Computed values

At the PET-OMat-S (machine-learned potential) level, Ag3Ca3AsSb2 (space group P-62m) (remark: without LO-TO splitting) shows a highest zone-center phonon of 205 cm⁻¹.